Compound; Space group; Case; Functional; Result
Pd-In compound Pd5In6; C2/m; neutral indium vacancy defect (12-fold site), 33-atom cell; SG4; average DOS within approximately ±0.4 eV of the Fermi level 0.385 states/eV per atom
Hf9TiIn2; P4/mmm; Ta substituting for Hf (site 2 of 4), 1 in 18; r²SCAN+D3(BJ); average DOS within approximately ±0.4 eV of the Fermi level 0.983 states/eV per atom
Sc-Cu-Al compound ScCu2Al3; P6/mmm; hafnium substitutional on scandium, 11.1% Hf; r²SCAN; average DOS within approximately ±0.4 eV of the Fermi level 0.288 states/eV per atom
Sr2FeNbO6; Fm-3m; Cd substituting for Fe, 1 in 4; r²SCAN; "average DOS within approximately ±0.4 eV of the Fermi level 0.134 states/eV per atom; spin polarization near E_F 60.85 %; net spin magnetic moment per cell 14.35 μ_B; maximum spin magnetic moment on a single atom 4.010 μ_B"
Y-Pt-In compound Y4PtIn3; P4/mmm; palladium substitutional on platinum, 1 in 4; HSE; average DOS within approximately ±0.4 eV of the Fermi level 0.475 states/eV per atom
Cu3NiTe2Se2; Cmm2; -; r²SCAN; "average DOS within approximately ±0.4 eV of the Fermi level 0.724 states/eV per atom; Voigt–Reuss–Hill shear modulus 12.76 GPa; isotropic Young's modulus in the Voigt–Reuss–Hill (VRH) scheme 33.72 GPa; ΔE_mix vs. P-43m Cu3NiTe4 and P-43m Cu3NiSe4 -7.780 meV per atom; polycrystalline longitudinal sound velocity 2.793 km/s"
CuAgIn2Sn2Se8; Imm2; -; optB88-vdW; average DOS within approximately ±0.4 eV of the Fermi level 0.346 states/eV per atom
TaNbCr3Ni; P2/m; -; GGA-PBEsol; average DOS within approximately ±0.4 eV of the Fermi level 1.203 states/eV per atom
Mg4Sc5Au; P4/mmm; -; GGA-PBEsol; average DOS within approximately ±0.4 eV of the Fermi level 1.051 states/eV per atom
ditantalum silicide (Ta2Si); Pnma; neutral silicon-on-tantalum antisite (9-fold site), 24-atom cell; GGA-PBEsol; average DOS within approximately ±0.4 eV of the Fermi level 0.372 states/eV per atom
dinickel germanide (Ni2Ge); P63/mmc; palladium substitutional on germanium, 1 in 12; r²SCAN; average DOS within approximately ±0.4 eV of the Fermi level 0.602 states/eV per atom
Ta2Mo3CrC6 (tantalum molybdenum chromium carbide); P3m1; silicon substitutional on carbon (site 1 of 6), 1 in 24; HSE; average DOS within approximately ±0.4 eV of the Fermi level 0.338 states/eV per atom
Y8CSe3S4; R-3m; -; GGA-PBEsol; average DOS within approximately ±0.4 eV of the Fermi level 0.340 states/eV per atom
ZrCr6P4 (zirconium chromium phosphide); P-6m2; neutral interstitial carbon, 33-atom cell; DFT-LDA; "average DOS within approximately ±0.4 eV of the Fermi level 0.958 states/eV per atom; spin polarization near E_F 23.91 %; net spin magnetic moment per cell 11.51 μ_B; maximum spin magnetic moment on a single atom 1.171 μ_B"
LaV2Si2C; P4/mmm; lead substitutional on silicon, 1 in 8; r²SCAN; average DOS within approximately ±0.4 eV of the Fermi level 0.626 states/eV per atom
CaPd2Sb (calcium palladium antimonide); Pnma; -; HSE; average DOS within approximately ±0.4 eV of the Fermi level 0.223 states/eV per atom
La-Ru compound La5Ru2; P-1; gold substitutional on ruthenium, 1 in 8; r²SCAN; average DOS within approximately ±0.4 eV of the Fermi level 0.964 states/eV per atom
ZrRhNiIn; F-43m; Cd substituting for In, 1 in 8; HISS; average DOS within approximately ±0.4 eV of the Fermi level 0.553 states/eV per atom
Ti6ZnGa; Pm-3; Ge substituting for Ga, 1 in 4; GGA-PBEsol; average DOS within approximately ±0.4 eV of the Fermi level 1.162 states/eV per atom
Ba-Au-In-Bi compound BaAu2InBi; I-4m2; gallium substitutional on indium, 1 in 5; r²SCAN; average DOS within approximately ±0.4 eV of the Fermi level 0.443 states/eV per atom
Sc-Ag-Al compound ScAg2Al3; P6/mmm; -; HSE; average DOS within approximately ±0.4 eV of the Fermi level 0.215 states/eV per atom
AuAg12Sn3; Amm2; Zn substituting for Sn (site 1 of 2), 1 in 6; GGA-PBEsol; average DOS within approximately ±0.4 eV of the Fermi level 0.295 states/eV per atom
BaGa2Ge2 (barium gallium germanide); Cmcm; neutral germanium interstitial, 30-atom cell; WC; average DOS within approximately ±0.4 eV of the Fermi level 0.260 states/eV per atom
Ta-Ru-Al compound Ta3Ru2Al; P4/mmm; neutral ruthenium vacancy defect, 24-atom cell; HSEsol; average DOS within approximately ±0.4 eV of the Fermi level 0.519 states/eV per atom